Simulation summary

SCAN predicts that MnAlSbS [R3m, rhombohedral] (remark: not the ground state; doubtful: it includes the strain energy of another functional's geometry) has a ΔH$_{f}$ of -0.6 eV/atom.
GGA-PBEsol predicts that KNa$_{2}$PO$_{4}$ [I-42m, tetragonal] has an effective mass of electrons of 0.48 m_0.
HSE06 gives Co$_{4}$PtCu [P-6, hexagonal] a calculated band-gap energy of 0.0 eV.
GGA-PBEsol predicts that V$_{4}$Ni$_{3}$Co [P4/mmm, tetragonal] has a DOS within ~0.2 eV of E$_{F}$ of 1.436 states/eV per atom.